formula	symmetry	system	method	remark	result
Si	-	S$_{\mathrm{Si}}$-Sb$_{\mathrm{Si}}$ complex, net spin 0 μB at charge +1 and 1 μB at charge 0	HISS	it has rearranged away from the named sites; depends on the cell's size	ΔQ (+1/0) 0.49 amu^½ Å; largest atom displacement on changing charge state, +1/0 0.05 angstrom
fluorinated monoclinic HfO2(001), with 7.6 bridging F per nm²	-	surface O atom (bonded to 2 Hf, and to Si of the adsorbate; 0.4 Å below the adsorbate-free surface's top heavy atom) beside intact adsorbed SiF4, coverage 0.95 per nm²	HSE06 ΔSCF on r²SCAN+rVV10 geometries	its lab check passed, but had no case like this; one of several forms of this termination; the surface is metastable, as it has a lower form; at best metastable, as a reacted form is lower	O 1s binding energy (referenced to the vacuum level of the adsorbate-free surface, calibrated to one measured line) 537.63 eV; O 1s core-level shift with respect to the substrate line 1.15 eV
bare ZrN(100) following iodine adsorption, 4.8 × 10¹⁴ cm⁻² I added	-	0.84 nm² cell	r²SCAN+rVV10	from a provisional projection	initial-state average ICOHP of the back bonds to N left unbroken, for surface Zr that gains 1 added I neighbors -3.69 eV; mean ICOHP of the intact Zr–N back bonds after modification, for surface Zr bonded to 1 added I -3.34 eV
gas-phase oxygen transfer Rh(EtCp) + N2O → RhO(EtCp) + N2	-	-	ωB97X-D3(BJ)	-	Rh–O internuclear separation for the new bond in the first-listed product 1.71 angstrom; Mayer bond order of the new Rh-O bond in the first product 1.68; net atomic charge of Rh in the first product by Hirshfeld partitioning 0.37 e
Bi_5 on clean GaAs(110)	-	lowest form found, unreacted with the surface	r²SCAN+rVV10	this method missed its lab check	binding energy per atom relative to isolated adatoms (positive = bound) 0.72 eV; dissociation energy for loss of one atom as an isolated adatom 0.41 eV; per-atom atomization energy of the supported cluster, to free atoms and the bare surface 2.50 eV; dissociation energy into adsorbed 3-atom and 2-atom clusters 1.43 eV
MoI$_{4}$(ads) on CO-precovered Mo(110) with a CO areal density of 10.7 × 10^14 cm⁻²	-	1.12 nm² cell	rev-vdW-DF2	this method missed its lab check on clean surfaces; an adsorbed state may be short-lived; it may split as it lands; a ligand has nearly left the adsorbed molecule	E$_{ads}$ (negative if bound) -1.30 eV
a 6-atom Pd cluster on TiN(111), with a full layer of F in the places of the next N	-	lowest form found, unreacted with the surface	GGA-PBEsol	the same calculation in r2SCAN+rVV10 missed its lab check; rests on an intact structure that is metastable against reacting with the surface; the program warned about an electronic state; an idealized termination	binding energy per atom relative to isolated adatoms (positive = bound) 1.33 eV; dissociation energy for loss of one atom as an isolated adatom 2.31 eV; energy per atom relative to the bulk metal 2.13 eV; per-atom atomization energy of the supported cluster, to free atoms and the bare surface 2.32 eV; dissociation energy into adsorbed 4-atom and 2-atom clusters 4.22 eV
one Zr atom on a free-standing trigonal-prismatic (1H) WS$_{2}$ monolayer missing two adjacent S atoms from its upper face	-	at the transition state for passing through	r²SCAN+rVV10	-	ΔE$_{def}$(sheet) 6.41 eV
a single Sn adatom at an A step (with a square microfacet) of Hf(0001)	-	-	transition-state theory on PBEsol	the same calculation in r2SCAN+rVV10 missed its lab check on barriers; only a scale, as the barrier is under 3 kT	terrace site-to-site jump frequency per path at 400 °C 1.2e+11 s⁻¹
aq. Cl$_{2}$ oxidation of In(OH)$_{2}$(H$_{2}$O)-PH$_{2}$ (In-P bond, InP cluster model)	-	3 further explicit waters, etchant at 1 mol/L, multistep oxidation	ωB97M-V/SMD//B3LYP-D4	this method missed its lab check; a lower path may exist; the metal has fewer neighbors than in many solids, so may react far more easily than its film; the metal may hold too few waters; ωB97M-V's barriers on metals are below measured ones	gas-phase electronic contribution to ΔG‡ at 25 °C 28.4 kJ/mol; implicit solvation contribution to the free energy barrier at 25 °C -24.5 kJ/mol; ΔZPE term of the free-energy barrier ΔG‡ at 25 °C -1.7 kJ/mol; thermal enthalpy correction to ΔG‡ (excluding ZPE) at 25 °C -1.9 kJ/mol; entropic contribution (−TΔS‡) to the Gibbs free energy of activation at 25 °C 3.3 kJ/mol
amorphous oxide with a metal composition of In:Ga:Zn = 1:3:2	-	O atom (neighbours Ga at 1.85 Å (which has 4 O), Zn at 1.90 Å (4 O), Zn at 1.91 Å (4 O)), defect-free, quenched sample 6, 1 eV broadening, energy scale calibrated to ZnO's measured peak	r²SCAN with a full core hole	not checked against measurements; a learned potential made the glass	peak absorption cross section at the oxygen K edge (1st peak out of 4) 1.27 Mb; O K-edge XAS peak cross-section (peak 2 of 4) 0.71 Mb; absolute height of the 3rd of 4 oxygen K-edge absorption peaks 0.41 Mb; peak absorption cross section σ$_{peak}$ at the oxygen K edge (4th peak out of 4) 0.48 Mb
Nb adatom on a freestanding 2H-MoS$_{2}$ monolayer	-	-	dielectric-dependent range-separated hybrid r²SCAN	the same atoms are lower as another defect; such values missed their lab check	(+/0) donor level above the valence band 1.39 eV; donor ionization energy (+/0) 1.36 eV; (+1/0) charge transition level relative to the vacuum level -5.27 eV
rhombohedral LaAlO3	R-3c	Si on Al's site next to interstitial H, charge 0, C1 symmetry	PBEsol at r²SCAN's lattice	may depend on the cell's size and k-points	d(H–Al) at the defect 1.842 angstrom; average distance between the defect Si atom and 2 neighboring O atoms 1.770 angstrom
reaction MoH2Cp2(g) + 2 SiH4(g) → MoSi2(s) + 10/3 C2H2(g) + 10/3 CH4(g)	-	-	optB88-vdW//rev-vdW-DF2	this method missed its lab check, putting depositions too far uphill	electronic energy of reaction 1.61 eV; ΔG$_{rxn}$ (200 °C, each gas at 1 bar) -0.84 eV; ΔG$_{rxn}$ (300 °C, each gas at 1 bar) -1.41 eV; ΔG$_{rxn}$ (400 °C, each gas at 1 bar) -1.99 eV
(111) face of bare aluminum	-	ordered monolayer of the thiol C11H24OS (R-SH → RS* + ½ H2, R = 11-hydroxyundecyl)	rev-vdW-DF2	this kind of calculation missed its lab check	most favourable monolayer density in terms of energy per molecule (of 3.63, 4.15 and 4.84) 3.63 molecules/nm²
gas-phase dissociative electron attachment e⁻ + CrO2(OiPr)2 → CrO2(OiPr)⁻ + OiPr	-	-	PBE0-D3(BJ)//ωB97X-D3(BJ)	not checked against measurements; the double hybrid and the other functionals disagree	0 K thermochemical limit for the reaction 0.40 eV
O_i point defect near the interface of a-ZrO$_{2}$ on a-Al$_{2}$O$_{3}$	-	0.2 Å into the amorphous Al2O3 from interface 2, bonded to 1 Al + 1 O + 2 Zr at charge 0, bonded to 1 Al + 2 Zr at charge -2	HISS	one site in one model; shallow levels aren't counted	thermodynamically stable charge state with E$_{F}$ at the valence band maximum of amorphous ZrO$_{2}$ 0.00 e; equilibrium defect charge in the n-type limit, E$_{F}$ = E$_{C}$ of amorphous ZrO$_{2}$ -2 e
the third transition state in the aqueous cleavage of the Si-O bond of SiF3-OSiH3 (a cluster model of SiO2) by HF	-	6 further explicit waters, etchant at 1 mol/L, associative path; at this point: H transfer	ωB97M-V/SMD//B3LYP-D4	-	Wiberg bond index (WBI) for the Si-O bond to the departing group 0.45; charge of the central Si in Knizia's intrinsic atomic orbital scheme 1.98 e; IAO atomic charge on the departing O atom -0.90 e
orthorhombic RhSi	Pnma	Au$_{\mathrm{i}}$ migration, axes b < a < c	r2SCAN meta-GGA	-	Bader charge on Au at the saddle point -1.62 e; transition-state gold magnetic moment 0 Bohr magnetons; defect relaxation volume in the saddle-point configuration 25.9 Å^3; minimum Au-Si distance at the transition state 2.25 angstrom; minimum Au-Rh distance at the transition state 2.58 angstrom
bare Cu2O(111)	-	surface Cu atom (bonded to O, and to O of the adsorbate; 0.6 Å below the adsorbate-free surface's top heavy atom) beside intact adsorbed acetylacetone (enol), coverage 0.81 per nm²	HSE06 ΔSCF on r²SCAN+rVV10 geometries	its lab check passed, but had no case like this; another termination may be more stable; the surface is metastable, as it has a lower form; includes a rearrangement of the slab; less sure for a transition metal in a compound	Cu 2p3/2 core-level shift with respect to the substrate line 0.28 eV
otherwise clean AlAs(110)	-	reaction AsH2* + H* → AsH* + H2(g) (elimination from an adsorbed fragment; the group's H leaves with the other site's H, and its As atom bonds to that site) at two bonded surface atoms (Al-AsH2 and As-H), 1.36 nm² cell	RPBE//r²SCAN+rVV10	not checked against measurements	reaction energy to the separated products 0.23 eV
amorphous In-Ga-O with In:Ga = 1:1	-	Ga atom (bonded to 4 O; 3.62 Å from the defect) at an O vacancy holding one H (charge +1; as H on metal; the missing O was bonded to 1 In and 2 Ga; nearest metals Ga at 1.6 Å, In at 2.2 Å, Ga at 2.8 Å, In at 3.4 Å and Ga at 3.6 Å)	r2SCAN meta-GGA	such values missed their lab check; a learned potential made the glass; includes a lasting rearrangement of the glass	quadrupole interaction constant C_Q of the ⁷¹Ga nucleus -18.7 MHz; asymmetry parameter η of the electric field gradient tensor 0.77
reaction Ru(PhEt)(chd)* → Ru(PhEt)* + chd* on Ru(10-11)	-	PhEt: ethylbenzene, chd: 1,3-cyclohexadiene	RPBE//rev-vdW-DF2	an adsorbed state has a lower form, perhaps behind a barrier; only an estimate, as no saddle converged	E$_{a}$ from the adsorbed reactant 3.21 eV
BiSbTe3	P2/m	Zr on Sb's site, an ordered alloy	r²SCAN+rVV10	-	QTAIM charge of the Zr atom with the defect in the +1 charge state 1.79 e